Computed values

compound & system & functional & remark & result \\
\hline
wurtzite AlN with Mg on 16.7% of the cation sites and Zr on 16.7% of the cation sites & (0001) film at +3% biaxial strain, one quasi-random Al32Mg8Zr8N48 cell, uniform polarization reversal through the layered hexagonal structure & DFT-LDA & not checked against measurements & switching barrier 57.4 meV per formula unit; energy of the reversed state relative to the start, with the dopants left in place -6.8 meV per formula unit; spontaneous polarization (half the charge switched along c) 89.9 μC/cm² \\
hydroxylated hexagonal La2O3(0001), with 10.0 OH per nm² & surface O atom (bonded to 3 La, and to Si of the adsorbate; 0.1 Å below the adsorbate-free surface's top heavy atom) beside reacted SiH2I2 (split into H2ISi (on O) and I (on La)), coverage 0.83 per nm² & HSE06 ΔSCF on r²SCAN+rVV10 geometries & its lab check passed, but had no case like this; one of several forms of this termination; the surface is metastable, as it has a lower form; the substrate's O line converged slowly; other products may be lower; a little less sure, as it converged slowly & core-level O 1s binding-energy shift (relative to the substrate's own line) 1.85 eV \\